Computed values

## CaCo4Si6 (I-42m)
r2SCAN meta-GGA results
EFG Vzz (Ca): 4.46 ×10²¹ V/m²
Ca quadrupolar asymmetry parameter ηQ: 0.00
magnitude of the Ca quadrupole coupling constant: 4.40 MHz
highest-frequency Ca NQR line: 0.942 MHz
EFG Vzz (Co): -4.05 ×10²¹ V/m²
Co quadrupolar asymmetry parameter ηQ: 0.70

## Mg3IrZn2 (P2/m)
r2SCAN meta-GGA results
average Bader volume per Mg atom: 5.6 Å^3
average Bader volume per Ir atom: 31.3 Å^3
average Bader volume per Zn atom: 24.1 Å^3

## Rh3ZnIn2 (P4/mmm)
r2SCAN meta-GGA results
remark: metallic, and in good metals electrons carry most of the heat
B/G: 2.27
speed of sound (longitudinal): 5.13 km s⁻¹
vt: 2.70 km s⁻¹
vm: 3.02 km s⁻¹
Debye temperature: 362 K
amorphous limit of the lattice thermal conductivity: 0.95 W/m·K

## Ba3CuPaS6 (Cc)
r2SCAN+rVV10 results
first-neighbor distance r(Cu–S): 2.26 Å
first-neighbor distance r(Pa–S): 2.57 Å
first-neighbor distance r(Ba–S): 3.11 Å